H-passivated Ge(100)-2×1 with each dimer atom bonded to one H, reaction Ge-H* + PH2(tBu) → Ge-tBu* + PH3 (PH2(tBu) = (tert-butyl)phosphine), 1.28 nm² cell by r2SCAN+rVV10 (remark: this method missed its lab check on barriers; from a constrained structure, not a true saddle) => surface reaction barrier starting from the adsorbed state 2.07 eV, E$_{TS}$ relative to the separated reactants 1.73 eV